Calculated properties

Sc₃MgRu₂ (P4/mmm), (100) surface, top layer a half-occupied layer of MgRu₂, then 3 Sc / r²SCAN / outer atoms move out from slab middle (Mg) 0.21 Å / outer atoms move out from slab middle (Ru) -0.33 Å
Pt₅SnSi (P4/mmm), (100) surface, top layer a half-occupied layer of Pt₂Sn, then Pt₃Si / r²SCAN / outer atoms move out from slab middle (Pt) -0.23 Å / outer atoms move out from slab middle (Sn) -0.17 Å
EuPdGa₃ (Cmcm), (001) surface, top layer a half-occupied layer of Ga, then EuPdGa / r²SCAN / outer atoms move out from slab middle (Ga) -0.14 Å
Hf₅N₂ (C2/c), (100) surface, top layer a half-occupied layer of Hf, then Hf and N / r²SCAN / outer atoms move out from slab middle (Hf) -0.25 Å
Co5Sn7 (I4mm), (110) surface, ending in half a plane of Sn over Sn / r²SCAN / outer atoms move out from slab middle (Sn) -0.31 Å
NdCoC2 (Cc), (010) surface, ending in C over NdCoC / r²SCAN / outer atoms move out from slab middle (C) -0.38 Å
CaSn (Cmcm), (010) surface, top layer Ca, then Sn / r²SCAN / outer atoms move out from slab middle (Ca) -0.13 Å
AgMn(PO₄)₂ (C2/m), (001) surface, top layer a half-occupied layer of Ag, then O / r²SCAN / outer atoms move out from slab middle (Ag) -0.29 Å
CrNbO₄ (C2/m), (001) surface, top layer 2 O, then Cr / r²SCAN+U / outer atoms move out from slab middle (O) -0.01 Å
Ba₃SrNb₂O₉ (P3̄m1), (011̄1) surface, top layer a half-occupied layer of BaO, then Ba / r²SCAN / outer atoms move out from slab middle (Ba) -0.33 Å / outer atoms move out from slab middle (O) -0.23 Å
BaCoS2 (P-1), (001) surface, ending in BaCoS2 over BaCoS2, pattern: 1 of 2 that end so / r²SCAN / outer atoms move out from slab middle (Ba) -0.08 Å / outer atoms move out from slab middle (Co) -0.24 Å
K2MoO4 (C2/m), (001) surface, ending in 2 O over KMo / r²SCAN / outer atoms move out from slab middle (O) -0.07 Å
BaSnS₃ (Pnma), (011) surface, top layer Ba, then S / r²SCAN+rVV10 / outer atoms move out from slab middle (Ba) 0.10 Å
ordered SrTe₀.₇₅S₀.₂₅ (P2/c), (121) surface, top layer Sr, then Sr₂Te₃S / r²SCAN+rVV10 / outer atoms move out from slab middle (Sr) -0.17 Å
Pd₃Se₂ (R32), (011̄2) surface, top layer a half-occupied layer of Se, then Pd / r²SCAN / outer atoms move out from slab middle (Se) -0.07 Å
Cd₃Zn₂TeSe₄ (Imm2), (010) surface, top layer Se, then Zn / r²SCAN+rVV10 / outer atoms move out from slab middle (Se) 0.10 Å